Within r²SCAN, anatase-type ZrO$_{2}$ is found to have a shear modulus (Hill average) of 38.30 GPa, a Young's modulus (Hill average) of 107.5 GPa, an energy relative to the P21/c structure of 48.06 meV/atom, a Poisson's ratio (Hill average) of 0.404 and a longitudinal speed of sound in a polycrystal of 7.061 km/s. When ZrO2 (monoclinic, P21/c) is measured, the shear modulus is 96.3 GPa (polycrystal, 298 K). When ZrO2 (phase not stated) is measured, the Young's modulus is 210 GPa (approximate), the Poisson's ratio is 0.3 (commercial gauge block ceramic) and the longitudinal speed of sound is 7020 m/s (ceramic, sample density 5.70 g/cm3). Within LDA, SnGe2Se3 (space group P3m1) is found to have a shear modulus (Hill average) of 32.54 GPa, a Young's modulus (Hill average) of 80.52 GPa, an elastic constant C11 of 115.1 GPa, an elastic constant C12 of 26.66 GPa and an elastic constant C13 of 34.38 GPa. Within PET-OMAD-S (machine-learned potential), SnSi$_{6}$C$_{3}$ (space group Cm) is found to have a shear modulus (Hill average) of 63.34 GPa, a Young's modulus (Hill average) of 162.5 GPa, a Poisson's ratio (Hill average) of 0.283, a longitudinal speed of sound in a polycrystal of 7.313 km/s, a transverse speed of sound in a polycrystal of 4.026 km/s and an elastic Debye temperature of 557.8 K. Within Stillinger-Weber (force field), ordered Hg$_{0.5}$Zn$_{0.5}$Te (space group P6$_{3}$mc) is found to have a shear modulus (Hill average) of 17.08 GPa, a Young's modulus (Hill average) of 45.81 GPa, an elastic constant C11 of 77.63 GPa, an elastic constant C12 of 38.72 GPa, an elastic constant C13 of 32.90 GPa and an elastic constant C33 of 69.34 GPa. ordered Ge$_{0.2}$Si$_{0.8}$C (space group R3m) was studied in PET-OMat-S (machine-learned potential), where its shear modulus (Hill average) equals 175.1 GPa, its Young's modulus (Hill average) equals 406.6 GPa, its elastic constant C11 equals 457.1 GPa, its elastic constant C12 equals 94.96 GPa, its elastic constant C13 equals 47.85 GPa and its elastic constant C33 equals 503.8 GPa. zinc-blende GaP was studied in r²SCAN, where its shear modulus (Hill average) equals 56.06 GPa, its Young's modulus (Hill average) equals 139.4 GPa, its elastic constant C11 equals 143.2 GPa, its elastic constant C12 equals 64.16 GPa and its elastic constant C44 equals 70.89 GPa. In the lab, it shows a shear modulus of 56 GPa (polycrystal, 298 K), a Young's modulus of 142.9 GPa (zincblende, isotropic polycrystal average), a C11 of 141.2 GPa (zincblende, single crystal, 300 K, n-type, 1-8e16 cm-3), a C12 of 62.03 GPa (zinc blende, 300 K) and a C44 of 70.33 GPa (single crystal, 300 K). Within PET-MAD-S 1.6 (machine-learned potential), ScTiN$_{2}$ (space group Pmmn) is found to have a shear modulus (Hill average) of 169.3 GPa, a Young's modulus (Hill average) of 410.4 GPa, a Poisson's ratio (Hill average) of 0.212, a longitudinal speed of sound in a polycrystal of 9.784 km/s, a transverse speed of sound in a polycrystal of 5.913 km/s and an elastic Debye temperature of 892.7 K. Within PET-OMat-S (machine-learned potential), NaCl-type CdS is found to have a shear modulus (Hill average) of 32.66 GPa, a Young's modulus (Hill average) of 84.11 GPa, an elastic constant C11 of 111.9 GPa, an elastic constant C12 of 43.00 GPa, an elastic constant C44 of 31.53 GPa and a Poisson's ratio (Hill average) of 0.287. When CdS (hexagonal, P63mc) is measured, the shear modulus is 15 GPa (polycrystal, 293 K), the Young's modulus is 42 GPa (polycrystal, 293 K) and the Poisson's ratio is 0.38 (293 K, polycrystal average from single-crystal data). La$_{2}$NiZnS$_{6}$ (space group R$\bar{3}$) was studied in PET-OMAD-S (machine-learned potential), where its shear modulus (Hill average) equals 21.10 GPa, its Young's modulus (Hill average) equals 57.93 GPa, its elastic constant C11 equals 126.8 GPa, its elastic constant C12 equals 73.48 GPa, its elastic constant C13 equals 56.58 GPa and its elastic constant C33 equals 82.52 GPa. Within PET-MAD-S 1.6+D3(BJ) (machine-learned potential), ordered In$_{0.5}$Ga$_{0.5}$Se$_{0.5}$Te$_{0.5}$ (space group P$\bar{6}$m2) is found to have a shear modulus (Hill average) of 16.07 GPa, a Young's modulus (Hill average) of 40.31 GPa, an elastic constant C11 of 72.62 GPa, an elastic constant C12 of 21.45 GPa, an elastic constant C13 of 10.19 GPa and an elastic constant C33 of 35.66 GPa. Within SevenNet-l3i5 (machine-learned potential), YSc$_{6}$GaN$_{8}$ (space group Pm) is found to have a shear modulus (Hill average) of 115.0 GPa and a Young's modulus (Hill average) of 286.2 GPa. Within MACE-MPA-0 (machine-learned potential), CoMo$_{2}$ (space group Fmmm) is found to have a shear modulus (Hill average) of 59.87 GPa, a Young's modulus (Hill average) of 165.9 GPa, a Poisson's ratio (Hill average) of 0.385, a longitudinal speed of sound in a polycrystal of 5.673 km/s, a transverse speed of sound in a polycrystal of 2.451 km/s and an elastic Debye temperature of 342.6 K. ordered AlSb$_{0.5}$As$_{0.5}$ (space group P$\bar{4}$m2) was studied in PET-OMAD-S (machine-learned potential), where its shear modulus (Hill average) equals 32.45 GPa, its Young's modulus (Hill average) equals 81.99 GPa, its elastic constant C11 equals 107.0 GPa, its elastic constant C12 equals 23.28 GPa, its elastic constant C13 equals 43.16 GPa and its elastic constant C33 equals 86.08 GPa. Fe2Co2Ni (space group I4mm) was studied in MACE-MPA-0 (machine-learned potential), where its shear modulus (Hill average) equals 53.82 GPa, its Young's modulus (Hill average) equals 147.2 GPa, its elastic constant C11 equals 201.4 GPa, its elastic constant C12 equals 190.2 GPa, its elastic constant C13 equals 167.7 GPa and its elastic constant C33 equals 219.9 GPa. Within PET-OMat-S (machine-learned potential), K$_{3}$BaSe$_{2}$Cl (space group P4/mmm) is found to have a shear modulus (Hill average) of 6.82 GPa, a Young's modulus (Hill average) of 18.22 GPa, an elastic constant C11 of 41.57 GPa, an elastic constant C12 of 7.62 GPa, an elastic constant C13 of 4.60 GPa and an elastic constant C33 of 49.02 GPa. Within PET-MAD-S 1.6+D3(BJ) (machine-learned potential), B$_{2}$NP (space group P$\bar{6}$m2) is found to have a shear modulus (Hill average) of 39.15 GPa, a Young's modulus (Hill average) of 103.6 GPa, an elastic constant C11 of 465.9 GPa, an elastic constant C12 of 235.5 GPa, an elastic constant C13 of -1.86 GPa and an elastic constant C33 of 39.86 GPa.